[r2SCAN meta-GGA] La2Rh3ZnAs4 in P-4m2: computed band gap = 0.00 eV
[HSE06 hybrid DFT] Rh2PdSi2 in P4/mbm: computed band gap = 0.00 eV
[HSE06 hybrid DFT] SrGaF6 in R-3m: computed band gap = 0.00 eV
[HSE06 hybrid DFT] Y3AsP2 in P-3m1: computed band gap = 0.00 eV